DFT results

Q: What does GGA-PBE give for a neutral Pd-on-Ti antisite in TiPdSi2 (Pmn21) (32-atom cell)?
A: The density of states within about 0.4 eV of the Fermi level is 0.425 states/eV per atom.